First-principles data

When AgSbF6 (silver hexafluoroantimonate) in R-3 (at a pressure of 3 GPa) is calculated with HISS, the frequency of the lowest Γ-point optical mode (negative values denote imaginary frequencies) is 84.50 1/cm.
We ran r2SCAN on NaLa2TaO6 in P21/c (+3% uniaxial strain along [100]) and found that its static dielectric constant is 30.1.
When LuZn3InO6 in R3m is calculated with PBEsol, the E_f is -1.86 eV per atom.
We ran N12-SX on rock-salt BaSe in Fm-3m and found that its calculated energy band gap is 2.94 eV. Experimentally, it has a band gap of 3.7 eV.